When monoclinic CaTi2Se5 (space group C2, monoclinic) is calculated with r²SCAN, the density of states within about 0.4 eV of the Fermi level is 0.176 states/eV per atom.
We ran GGA-PBEsol on HfCuIn (space group P63mc) and found that its density of states within about 0.2 eV of the Fermi level is 0.270 states/eV per atom, its shear modulus (Hill average) is 66.25 GPa, its Young's modulus (Hill average) is 167.3 GPa, its elastic constant C11 is 213.0 GPa, its elastic constant C12 is 94.49 GPa and its elastic constant C13 is 74.76 GPa.
When cubic Rb2HfBr6 (space group Fm-3m, cubic) is calculated with GGA-PBEsol, the energy of formation is -1.79 eV per atom.
We ran r²SCAN on rutile titanium dioxide (sheared by +5.4% between the [110] and [001] axes) and found that its mean distance to the nearest neighbour is 1.935 Å, its shortest distance from O to its first shell of neighbours is 1.921 Å and its longest distance from O to its first shell of neighbours is 1.982 Å.
We ran HSE on Nb4Rh4Sn3Sb (space group P-43m) (+1% biaxial strain in the (111) plane) and found that its calculated band gap is 0.00 eV.
When AlB4N5 (space group Imm2) is calculated with GFN1-xTB (tight binding), the transverse speed of sound in a polycrystal is 8.101 km/s and the elastic Debye temperature is 1400 K.
We ran GGA-PBEsol on tetragonal NaTbO2 (space group I41/amd, tetragonal) ((001) biaxial strain, ε = +1%) and found that its lattice constant a is 4.649 Å, its lattice constant c is 10.15 Å, its density is 6.475 g/cm³, its mean distance to the nearest neighbour is 2.289 Å, its shortest distance from Na to its first shell of neighbours is 2.340 Å and its longest distance from Na to its first shell of neighbours is 2.340 Å. When unstrained NaTbO2 (α-LiFeO2 type, I41/amd) is measured, a = 4.631, c = 10.374 Å.
We ran HSE on MgCrBr6 (space group R-3) and found that its energy of formation is -0.99 eV per atom.
We ran r2SCAN+rVV10 on tetragonal ordered Ir2Ge0.5Si0.5 (space group P4mm, tetragonal) and found that its volume is 14.6 Å³ per atom.
When tetragonal GdCuMnGe2 (space group I-4m2, tetragonal) ((100) biaxial strain, ε = -1.2%) is calculated with GGA-PBEsol, the volume is 16.6 Å³ per atom.
When tetragonal Sc2GaAlN4 (space group P4/mmm, tetragonal) is calculated with PET-OMAD-S+D3(BJ) (machine-learned potential), the volume is 9.9 Å³ per atom.
We ran MACE-MPA-0 (machine-learned potential) on rhombohedral CsLi2RhCl6 (space group R-3, rhombohedral) and found that its energy of formation is -1.51 eV per atom.
We ran HSE on tetragonal Ti4Ni4In2BiSb (space group I-4, tetragonal) ((001) biaxial strain, ε∥ = -1.5%, ε⊥ = 0) and found that its lowest optical phonon at the zone centre (negative if imaginary) is 95.54 cm⁻¹.
We ran GGA-PBEsol on tetragonal LaPtAsF (space group P4/nmm, tetragonal) and found that its bulk modulus is 117 GPa.
When AgTi (space group P-6m2) is calculated with optB88-vdW, the density of states within about 0.2 eV of the Fermi level is 0.779 states/eV per atom.
When cubic KAg3TiSe4 (space group P-43m, cubic) is calculated with PET-OMat-S (machine-learned potential), the energy of formation is -0.71 eV per atom.
When L12 MnNi3 ([001] axis strained by +2%, remaining dimensions unchanged) is calculated with r²SCAN (remark: without LO-TO splitting), the top optical phonon is 289 cm⁻¹.
We ran HSE06+D3 on monoclinic zirconium trisulfide (space group P21/m, monoclinic) (ε_[100] = -1%, uniaxial) and found that its lowest optical phonon at the zone centre (negative if imaginary) is 76.81 cm⁻¹.
When triclinic copper niobate (space group P-1, triclinic) is calculated with r²SCAN (remark: not the ground state; doubtful), the mean electron mass is 2.29 electron masses.
We ran MACE-MPA-0 (machine-learned potential) on orthorhombic V5NbC2N4 (space group Amm2, orthorhombic) (remark: without LO-TO splitting) and found that its top optical phonon is 670 cm⁻¹.
When V2TiMoS8 (space group Pmm2) is calculated with LAK, the density of states within about 0.4 eV of the Fermi level is 0.331 states/eV per atom, the spin polarisation near the Fermi level is 22.93 % and the largest spin moment on one atom is 0.926 μB.
We ran r2SCAN+SOC on monoclinic strontium mononitride (space group C2/m, monoclinic) and found that its calculated band gap is 0.00 eV.
When tetragonal TaMoN (space group P4/nmm, tetragonal) is calculated with GGA-PBEsol, the resistivity at 300 K is 11.4 μΩ cm.
When trigonal MnNiPdO6 (space group P312, trigonal) is calculated with MS2 (remark: doubtful: it includes the strain energy of another functional's geometry), the energy of formation is -1.04 eV per atom.
We ran r²SCAN on orthorhombic TiRh5 (space group Cmmm, orthorhombic) (ε_[001] = +2%, uniaxial) (remark: without LO-TO splitting) and found that its top optical phonon is 256 cm⁻¹.
We ran rSCAN on orthorhombic ordered MoSn1.5Si0.5 (space group Fmm2, orthorhombic) (remark: doubtful: it includes the strain energy of another functional's geometry) and found that its energy of formation is 0.11 eV per atom.
When monoclinic BeCu2BrCl3 (space group Cm, monoclinic) is calculated with HSE (remark: without LO-TO splitting), the top optical phonon is 542 cm⁻¹.
We ran HSE on double perovskite Ba2ScNbO6 (space group Fm-3m) (at 4 GPa) and found that its calculated band gap is 4.25 eV.
When trigonal Co2SnSi2 (space group P-3m1, trigonal) is calculated with GGA-PBEsol, the density of states within about 0.2 eV of the Fermi level is 0.404 states/eV per atom, the shear modulus (Hill average) is 50.62 GPa, the Young's modulus (Hill average) is 137.4 GPa, the elastic constant C11 is 201.2 GPa, the elastic constant C12 is 123.2 GPa and the elastic constant C13 is 122.2 GPa.
We ran rSCAN on Sr2Al3Ge (space group R-3m) (remark: doubtful: it includes the strain energy of another functional's geometry) and found that its energy of formation is -0.36 eV per atom.
We ran GGA-PBEsol on tetragonal ScFeCo2C (space group P4/mmm, tetragonal) and found that its density of states within about 0.4 eV of the Fermi level is 0.667 states/eV per atom, its spin polarisation near the Fermi level is -24.95 % and its largest spin moment on one atom is 0.472 μB.
We ran r²SCAN on triclinic Ag2HgGeTeSSe2 (space group P1, triclinic) and found that its mean electron mass is 0.09 electron masses.